crystal, space group, case, functional, remark, result
Ti4PtZn, -, "(101) film, about 9 Å thick, with Hf for the outermost Ti", LDA, -, density of states within about 0.2 eV of the Fermi level 0.924 states/eV per atom
TaAlSi, P3212, "(0001) surface, 6.7 Å film", HSE06, -, density of states within about 0.2 eV of the Fermi level 0.387 states/eV per atom
Hf6CN2, "P-31m, trigonal", "(11-20)-oriented surface, thickness t = 8.3 Å", r2SCAN, doubtful, density of states within about 0.2 eV of the Fermi level 0.909 states/eV per atom
FeRh4Si2 (iron rhodium silicide), "R-3m, rhombohedral", "(10-11)-oriented surface, thickness t = 3.5 Å", HSE06, -, density of states within about 0.2 eV of the Fermi level 0.362 states/eV per atom; largest spin moment on one atom 3.553 μB
TiPt5, Cmmm, "(100) surface, 5.8 Å film", HSE06, -, density of states within about 0.2 eV of the Fermi level 0.431 states/eV per atom
Pd-Au-In compound Pd8AuIn2, "Immm, orthorhombic", "(001)-oriented surface, thickness t = 12.0 Å", PBEsol, -, density of states within about 0.2 eV of the Fermi level 0.785 states/eV per atom
AuAg2In, I-4m2, "(100) surface, 8.3 Å film", HSE06, doubtful, density of states within about 0.2 eV of the Fermi level 0.271 states/eV per atom
Co-Pt compound CoPt8, "I4/mmm, tetragonal", "(100)-oriented surface, thickness t = 4.1 Å", PBEsol, -, density of states within about 0.2 eV of the Fermi level 1.777 states/eV per atom; largest spin moment on one atom 2.081 μB
YNb2B6 (yttrium niobium boride), "P6/mmm, hexagonal", "(10-10)-oriented surface, thickness t = 9.4 Å", r2SCAN+SOC, -, density of states within about 0.2 eV of the Fermi level 0.335 states/eV per atom
Mg-Ga compound MgGa, "P-6m2, hexagonal", "(11-20)-oriented surface, thickness t = 4.7 Å", r2SCAN, -, density of states within about 0.2 eV of the Fermi level 0.369 states/eV per atom
Ag2CuSbTe4, I-42m, "(100) surface, 9.3 Å film", PBEsol, -, density of states within about 0.2 eV of the Fermi level 0.661 states/eV per atom
Y-Ti-Co compound YTi2Co2, "I4/mmm, tetragonal", "(100)-oriented surface, thickness t = 8.2 Å", BEEF-vdW, -, density of states within about 0.2 eV of the Fermi level 1.241 states/eV per atom
inverse trirutile WV2O6, -, "(001)-oriented surface, thickness t = 8.6 Å", r2SCAN, -, density of states within about 0.2 eV of the Fermi level 0.339 states/eV per atom; spin polarisation near the Fermi level 100 %; largest spin moment on one atom 1.730 μB
ScVB4 (scandium vanadium boride), -, "slab model of the (11-20) surface, with a thickness of about 8 Å", PBEsol, -, density of states within about 0.2 eV of the Fermi level 0.354 states/eV per atom
Ba3Ga2Si4 (barium gallium silicide), "C2/m, monoclinic", -, LDA, -, density of states within about 0.2 eV of the Fermi level 0.455 states/eV per atom
SrMgPd, Pnma, "(100) surface, 7.5 Å film", HSE06, -, density of states within about 0.2 eV of the Fermi level 0.362 states/eV per atom